Formula, Symmetry, Method, E_f [eV atom⁻¹], experiment
Mn2Co3Si, P-3m1, DFT-r2SCAN, -0.36, -
C4HfZr5, "C2/m, No. 12", DFT-r2SCAN, -0.83, -
BaTiO3, Amm2, DFT-r2SCAN, -3.42, "BaTiO3 (P4mm): formation enthalpy -1659.8 kJ/mol, or -3.4405 eV/atom (298 K)"
CuGaSe3Zn, "Cm, No. 8", DFT-HSE06, -0.70, -
BiRbS2, "R-3m, No. 166", r²SCAN+rVV10, -0.93, -
Mg8Sc15RhO32, R-3m, r²SCAN0, -3.52, -
silicon arsenide, "P63/mmc, No. 194", r²SCAN+rVV10, -0.10, -
LaGeSbO6, P312, r²SCAN+rVV10, -2.42, -
calcite-type gallium borate, -, DFT-HSE06, -2.23, -
C4GaTi8, "I4/m, No. 87", DFT-PBEsol, -0.72, -
Lu2Ni9Sc, "R3m, No. 160", DFT-r2SCAN, -0.41, -
Hf2N4Zr3, "C2/m, No. 12", r²SCAN+rVV10, -1.81, -